When Ba₃In₂O₅F₂ [No. 139] is calculated with r2SCAN with the gap of HSE06, with independent particles, the film k at 532 nm is 0.00 and the film refractive index at 532 nm is 1.90.

We ran r2SCAN with the gap of HSE06, with independent particles on Ta₂As₄O₁₁ [No. 2] and found that its film k at 532 nm is 0.00 and its film refractive index at 532 nm is 2.10.